Calculated properties

underdense amorphous InGaZnO4 of density 4.75 g/cm³, O atom (neighbours Ga at 1.82 Å (which has 3 O), Ga at 1.89 Å (4 O), In at 2.22 Å (5 O); 2.98 Å from the defect) at an O vacancy (charge +2; the missing O was bonded to 1 Ga and 2 Zn; nearest metals Ga at 2.5 Å, Zn at 2.8 Å, Zn at 2.9 Å, In at 3.0 Å and Ga at 3.7 Å), convolved with a 1 eV broadening function, energies calibrated on the observed peak of ZnO by LAK with a full core hole on r2SCAN geometries (remark: such values missed their lab check; a learned potential made the glass) => onset of the O K-edge absorption (where the cross-section reaches 0.25 Mb) 531.76 eV, centroid of the O K-edge absorption (over 528 to 548 eV) 538.45 eV, peak energy of the O K-edge absorption (1st of 4 peaks) 532.9 eV, peak energy of the O K-edge absorption (2nd of 4 peaks) 536.4 eV, peak energy of the O K-edge absorption (3rd of 4 peaks) 539.5 eV, peak energy of the O K-edge absorption (4th of 4 peaks) 544.1 eV